SiH3(NiPr2) on the 0.25 ML hcp-O (2×2) precovered Ru(0001) surface, adsorbed as the whole molecule, 0.99 per square nanometre | vdW-DF2 (remark: not checked against measurements; at best metastable, as a reacted form is lower in r2SCAN+rVV10) | adsorption energy (negative if bound) -1.08 eV
tetragonal NbP (I4_1md), slip along [010] on the (001) plane, slip between atomic layers separated by 1.91 Å | r²SCAN (remark: not checked against measurements) | unstable SFE with out-of-plane relaxation only 2255 mJ/m² | fractional slip displacement at the energy maximum, relaxed only along the plane normal 0.5 | ideal shear strength (atoms relaxed only normal to the slip plane) 22.02 GPa
orthorhombic HfSi2 (Cmcm), V_Hf-V_Si divacancy | RPBE (remark: the same calculation in r2SCAN missed its lab check on diffusion in compounds) | defect formation energy (effective), E_f^eff, for the on-stoichiometry crystal at 300 °C 1.46 eV
amorphous In-Zn oxide (In:Zn = 1:1), Zn atom (neighbours O at 1.93, 1.96, 2.00 and 2.01 Å; nearest metal Zn at 2.79 Å; 2.26 Å from the defect) at an O vacancy (charge +2; the missing O was bonded to 1 In and 3 Zn; nearest metals Zn at 2.3 Å, Zn at 2.3 Å, Zn at 2.5 Å, In at 2.5 Å and Zn at 3.0 Å) | r²SCAN ΔSCF (remark: not checked against measurements; a learned potential made the glass; without the cell's charged background, about 0.2 eV higher per unit of positive charge) | Zn 2p core-level shift (CLS) from the mean Zn binding energy in the pristine film 0.33 eV
amorphous SiO2 with 4.1 OH/nm², band of the rock of CH3 bonded to N (mixed with the antisymmetric N-C stretch of CH3 bonded to N; the 4th highest in wavenumber of 4 such; one mode per cell) at the reacting site before the step O-H* + O-SiMe2(NMe2)* → (O)2SiMe2* + HNMe2 (earlier: SiMe2(NMe2)2 binds at O-H and loses NMe2 as HNMe2), computational cell 1.5 nm² in area | PBEsol (remark: not checked against measurements; one small patch, and a learned potential made the glass; rough, from few k-points) | IR intensity per cell summed over both in-plane directions 20 km/mol
Al3Nb (I4/mmm), W on Al's site, the 4d Al site, D022 structure | RPBE + defect scattering theory (remark: not checked against measurements; only the initial slope, as a whole at.% may add far less; may not be converged with the cell's size; spin-orbit coupling would change it) | isotropic average of the dilute-limit defect resistivity per at.% 170 μΩ cm per at.%
HCl on the fully Si–H terminated Si(110) surface, adsorbed as the whole molecule, 0.80 per square nanometre | r²SCAN+rVV10 | Bader charge on the adsorbate (net, positive for electron loss) -0.02 e | ΔE_vac on adsorption 0.29 eV
orthorhombic Ru2P (Pnma), r2SCAN-optimized geometry with lattice parameters b < a < c | r²SCAN | ρλ along the a axis at constant λ 18.1 ×10⁻¹⁶ Ω m² | b-axis ρ₀λ figure of merit in the constant-mean-free-path approximation 22.6 ×10⁻¹⁶ Ω m² | c-axis ρ₀λ figure of merit in the constant-mean-free-path approximation 22.7 ×10⁻¹⁶ Ω m² | ρ×λ figure of merit (constant mean free path, from the isotropic average of the conductivity tensor) 20.9 ×10⁻¹⁶ Ω m²